r²SCAN predicts that triclinic IrBi8O15 (P1) has a volume of 16 Å³ per atom.
r2SCAN+U predicts that monoclinic CrGa2O5 (C2/m) has a volume of 11 Å³ per atom.
r²SCAN predicts that hexagonal Mn2Ca2LiP3 (P63/mmc) has a volume of 20 Å³ per atom.
r²SCAN predicts that monoclinic GeReS3 (P21/c) has a volume of 21 Å³ per atom.
r²SCAN predicts that trigonal WBeN2 (P3m1) has a volume of 9 Å³ per atom.
r2SCAN+rVV10 gives tetragonal Ga2GeSb (I-42d) a volume of 25 Å³ per atom.
r²SCAN gives La2MgPtSe5 (P21/c) a volume of 26 Å³ per atom.
r2SCAN+rVV10 predicts that CsGa3Te8Cl12 (P1) has a volume of 32 Å³ per atom.
r2SCAN+rVV10 gives MoNSeO7 (P21) a volume of 14 Å³ per atom.
r²SCAN predicts that tetragonal Cr3Ge (P4/mmm) has a volume of 14 Å³ per atom.
GGA-PBEsol gives rhombohedral AlMn2C (R-3m) a volume of 11 Å³ per atom.
r2SCAN+U predicts that tetragonal MgCuSiO4 (P42/m) has a volume of 12 Å³ per atom.